DFT results

HSE gives SnTiO<sub>4</sub> (space group #65) a magnetic moment per atom of 0.0 Bohr magnetons per atom.
r2SCAN+rVV10 gives Y2CI2 (space group R-3m) a volume per atom of 27 Å³ per atom.